With PET-OMat-S (machine-learned potential), we obtain for ordered HfSi0.5Ge0.5 in Pmc21 (remark: without LO-TO splitting) a maximum zone-center phonon frequency (no LO-TO splitting) of 337 cm-1.